The band of the umbrella of GeH3 bonded to Ge (2 modes per cell) at the reacting site after the step Ge2H6(g) → GeH3* + GeH3* (at two bonded surface atoms (bare Ge and bare Ge)) on otherwise H-passivated (110) surface of Si (computational cell 1.3 nm² in area) was studied in PBEsol (remark: the product may have lower forms), where its harmonic wavenumber (intensity-weighted mean) equals 728 cm-1.
Pd at the Mo(110)/TaN(0001) coincidence interface with Ta-terminated WC-type TaN (interfacial solute density of one atom per 1.05 nm², 15:14 surface cells in coincidence at 0.4°, TaN side strained by 1.4% and -0.7%) was studied in r2SCAN (remark: this method missed its lab check; an idealized interface, with no sites tried inside the TaN; the host has moments that may be an artifact), where its Rice-Wang change in the work of separation per solute atom (negative if embrittling) (solute on the Mo fracture surface) equals -0.57 eV and its change in the work of separation per area (solute on the Mo fracture surface) equals -0.09 J/m².